formula & space group & case & theory & computed energy gap [eV] \\
\hline
Co2P2O7 & C2/m & - & HSE12s & 6.15 \\
MgZn4Se4Te & Cm & (010) surface, 6.1 Å film & hybrid DFT (HSE06) & 2.96 \\
W2Co3Cu2Ni & C2 & - & LAK & 0.00 \\
(110)-oriented RhRuNbSc surface & F-43m, #216 & 8.9 Å thick film & DFT (PBEsol) & 0.00 \\
(110)-oriented HfZnN2 surface & I-42d, #122 & 5.0 Å thick film & DFT (PBEsol) & 1.15 \\
(100)-oriented Zn3BeTe4 surface & I-42m, #121 & 11.9 Å thick film & HISS & 1.92 \\
α′-Ag3In & Pm-3m & (111) surface, 4.8 Å film & LDA+SOC & 0.00 \\
CuAu2Ti & P4/mmm, #123 & - & DFT (PBEsol) & 0.00 \\
(010)-oriented SnKH surface & P2_1/m, #11 & 6.9 Å thick film & hybrid DFT (HSE06) & 1.65 \\
(100)-oriented PdIrGe2 surface & Pmn2_1, #31 & 3.6 Å thick film & DFT-LDA & 0.00 \\
In3Pd2RuMg3 & P-62m, #189 & - & HISS & 0.00 \\
YFeF6 & C2/m & (100) surface, 5.2 Å film & hybrid DFT (HSE06) & 4.51 \\
Ru2Al3 & I4/mmm & (110) surface, 4.3 Å film & PBEsol+DMFT & 0.00 \\
Al2Ga8RhIr & I422, #97 & - & hybrid DFT (HSE06) & 0.00 \\
HgCuSI & Pna2_1, #33 & - & HISS & 2.24 \\
Co6W7 & R-3m, #166 & - & hybrid DFT (HSE06) & 0.00 \\